DFT results

At the TPSS level, Nb$_{2}$Mn$_{2}$Ni$_{2}$AlGa [P-4m2] (remark: doubtful: it includes the strain energy of another functional's geometry) shows an energy of mixing from NbMnNiAl and NbMnNiGa in the F-43m structure of -0.069 meV/atom.